Simulation summary

compound  space group  theory  volume [Å³ per atom]
cubic PtP3  Im-3  r²SCAN  16.9
rhombohedral Ca3Cu2S2F4  R-3m  optB86b-vdW  15.1